## orthorhombic Pca2₁ ZrO2, (101) film, εxx = εyy = -2%
GGA-PBEsol results
remark: not checked against measurements
⟨ε^S⟩, static relative permittivity: 25.1
out-of-plane static dielectric constant at fixed strain: 25.7
mean high-frequency relative permittivity: 5.53
static dielectric constant along the long a axis at fixed strain: 22.0
static relative permittivity εr along the b axis at constant strain: 26.0
polar-axis (c) static dielectric constant, strain-clamped: 27.2

## amorphous In-Ga-Zn oxide (In:Ga:Zn = 1:4:1), In atom (neighbours O at 2.05, 2.08, 2.11, 2.19 and 2.27 Å; nearest metal Ga at 2.92 Å; 3.87 Å from the defect) at an O vacancy (charge +1; the missing O was bonded to 3 Ga; nearest metals Ga at 1.8 Å, Ga at 2.0 Å, Ga at 2.2 Å, Ga at 3.1 Å and Zn at 3.1 Å)
r²SCAN results
remark: a learned potential made the glass; it may ionize in a larger cell; this form is never the stable one in HSE06
s-like net spin within the atom's PAW radius: 0.007 electrons
spin-up minus spin-down p occupancy of the atom's PAW sphere: 0.001 electrons
d spin density integrated over the atom's PAW sphere: 0.000 electrons

## otherwise clean silicon (001)-(2×1) surface, reaction SiHCl* → Si* + HCl(g) (elimination from an adsorbed fragment; the group's Cl leaves with one of its own H atoms) bridging neighbouring atoms of two dimers in one row (Si and Si), 2.36 nm² surface cell
rev-vdW-DF2//r2SCAN+rVV10 results
remark: not checked against measurements; a state with two lone dangling bonds may have a lower, spin-polarized form
overall reaction energy, products separated: 1.93 eV

## intermediate of the gas-phase ligand exchange Ta((CH3)3CN)(N(CH3)2)3 + AlH3 → TaH((CH3)3CN)(N(CH3)2)2 + AlH2(N(CH3)2), singlet spin state, old bonds retained alongside the new
ωB97X-D3(BJ) results
molar entropy at 298 K and 1 bar referenced to the isolated reactants: -165.5 J/(mol K)
d(Ta–Al) of the additional bond between the reactants: 3.00 Å
MBO of the extra Ta–Al bond between the two reactants: 0.16
Hirshfeld charge of the first reactant fragment: 0.18 e